A defect pair of yttrium on the hafnium site and tungsten on the hafnium site in monoclinic HfO2 (charge -1, spin 1, about C1 symmetry, nucleus: W with 7 O at 1.99 to 2.19 Å, part of the defect and with the most spin) was studied in DD-PBE0 on HSE06 geometries (remark: transition-metal guests' couplings missed their lab check; the orbital term is left out, and may be large; the isotropic part lacks core polarization), where its dipolar hyperfine constant T(¹⁸³W) (A∥ = A_iso + 2T) equals 10.1 MHz.